- BaPb₂F₆ in Immm, 2.5 GPa: r²SCAN static relative permittivity 20.1
- KBiSSe in R3m: r²SCAN static relative permittivity 43.4
- ZrMo2O8 in Pmn21, +0.8% biaxial strain in the (001) plane: r²SCAN static relative permittivity 11.8
- RbClF₂ in R3̄m, in the unit cell of CsClF₂: r²SCAN static relative permittivity 7.7